First-principles data

CaIrIn2Ga2 (Pmma), (001) surface, ending in Ca over 2 In by r2SCAN → surface energy 0.92 J/m2
cubic Laves phase HoIr2(311), terminated by a half-occupied layer of Ir, with Ho beneath by r2SCAN → surface energy 2.16 J/m2
trigonal Ba3MnNb2O9(0001) (P-3m1), terminated by a half-occupied layer of Mn, with Ba beneath by r2SCAN+U → surface energy 1.06 J/m2
hexagonal Mg9Si5(11-23) (P63/m), Si-terminated, with Mg2Si3, Si and Mg beneath by r2SCAN → surface energy 0.87 J/m2